Simulation summary

[r2SCAN meta-GGA] Na_i in amorphous Ti₃₈B₂₅N₃₇, largest-void insertion with ionic relaxation, mean of the per-site values (remark: a learned potential made the glass): Bader charge of Na (at rest) = 0.82 e, Bader volume of Na (at rest) = 7.2 Å³, magnetic moment of Na (at rest) = 0 μB, distance from Na to its nearest atom (at rest) = 2.19 Å
[r2SCAN meta-GGA] NbSi₂ (space group P6₂22, No. 180), Na diffusion via vacancies, replacing silicon, with a silicon-site vacancy as its partner: Bader charge of Na (in the lowest state) = 0.74 e, magnetic moment of Na (in the lowest state) = 0 μB, relaxation volume (in the lowest state) = 5.6 Å³, shortest Na-Nb distance (in the lowest state) = 2.63 Å, shortest Na-Si distance (in the lowest state) = 2.69 Å
[r2SCAN meta-GGA] MgO (space group Fm3̄m, No. 225), Na dopant on a Mg site neighboring a F dopant on an O site (NaMg–FO), charge 0, atom: Na with 5 O at 2.19 to 2.21 Å and 1 F at 2.22 Å, part of the defect: Bader charge of Na (ground state) = 0.82 e
[r2SCAN meta-GGA] Na atom occupying an W site in amorphous W₅₀Si₂₀N₃₀, sample mean, one value per site (remark: a learned potential made the glass): Bader charge of Na = 0.79 e, Bader volume of Na = 6.6 Å³, magnetic moment of Na = 0 μB, distance from Na to its nearest atom = 2.13 Å
[r2SCAN meta-GGA] TiTaN₂ (space group I4₁/amd, No. 141), added Na atom, ordered alloy, substitutional on the Ti sublattice via kick-out of the host Ti: Bader charge of Na = 0.82 e, magnetic moment of Na = 0 μB, relaxation volume = 24.0 Å³, shortest Na-N distance = 2.22 Å
[r2SCAN meta-GGA] Na_i in amorphous Ni₆₀Nb₄₀, largest-void insertion with ionic relaxation, mean of the per-site values (remark: a learned potential made the glass): Bader charge of Na (at the easiest hop's saddle) = 0.71 e, Bader volume of Na (at the easiest hop's saddle) = 6.6 Å³, magnetic moment of Na (at the easiest hop's saddle) = 0 μB, distance from Na to its nearest atom (at the easiest hop's saddle) = 2.30 Å
[r2SCAN meta-GGA] cuprite (Cu₂O), Na dopant on a Cu site neighboring a Na dopant on a Cu site (NaCu–NaCu), charge 0, atom: Na with 4 O at 2.20 to 2.38 Å and 3 Cu at 2.64 to 2.79 Å, part of the defect: Bader charge of Na (ground state) = 0.84 e
[r2SCAN meta-GGA] α-quartz SiO2 (space group P3221), Al on Si's site next to interstitial Na, charge 0, atom: Na with 6 O at 2.16 to 2.65 Å, part of the defect: Bader charge of Na (ground state) = 0.87 e